Computed values

Interstitial Cu in Ga7AlAs8 (F-43m) (an ordered alloy, with the pure elements as reservoirs) was studied in r2SCAN with HSE06 band edges (remark: a lower state may be missing; not checked against measurements), where its defect formation energy at mid-gap equals 1.63 eV and its ground-state defect charge for EF − EV = Eg/2 equals 1 e.